First-principles data

r²SCAN+rVV10 run on tetragonal P4mm BaTiO3(001) ferroelectric capacitor with Pt(001) electrodes under short-circuit boundary conditions, 17 cation planes thick, ending in TiO2, fcc Pt strained to fit the film, abrupt single-domain model, with Sn in place of all the outermost cations at its top interface, polarized toward the top interface, reached by spontaneous reversal from the opposite polarity, at the interface that the polarization points away from (remark: not checked against measurements) finished: interfacial separation (outermost film cations to first electrode plane) = 2.19 Å, first-layer buckling of the electrode = 0.00 Å, net Bader charge on the half of the electrode adjacent to the interface = 0.63 e/nm², Bader atomic charge averaged over the film's outermost O atoms = -1.14 e, height of the film's outermost O atom relative to its last cation plane = 0.08 Å